{"compound": "bixbyite In2O3", "system": "Sc dopant on an In site (Sc_In), charge +1, spin 1/2, on the In site with 6 O at a mean 2.19 Å, about C1 symmetry, nucleus: In with 5 O at 2.08 to 2.19 Å, 2.52 Å from the atom with the most spin", "method": "r2SCAN on HSE06 geometries", "NQCC of ¹¹⁵In [MHz]": -115, "spin density integrated over the atom's Voronoi cell [electrons]": -0.006}
{"compound": "InGaZnO4", "space_group": "P2/m", "system": "vacancy of Zn, Ga and Zn ordered in rows, charge -1, spin 1/2, about Cs symmetry, nucleus: In with 6 O at 2.13 to 2.21 Å, 2.2 Å from the atom with the most spin", "method": "PBEsol on HSE06 geometries", "remark": "this charge is never the stable one", "NQCC of ¹¹⁵In [MHz]": 148, "spin density integrated over the atom's Voronoi cell [electrons]": -0.004}